Sr2HfNbO6 (space group P4/mmm) | MACE-MPA-0 (machine-learned potential) | elastic constant C44: 63.43 GPa
TiBiFe2O6 (space group R3, no. 146) | MACE-MPA-0 (machine-learned potential) (remark: not the ground state) | shear modulus (Hill average): 32.46 GPa | Young's modulus (Hill average): 89.57 GPa | elastic constant C11: 201.7 GPa | elastic constant C12: 105.6 GPa | elastic constant C13: 88.52 GPa | elastic constant C33: 160.1 GPa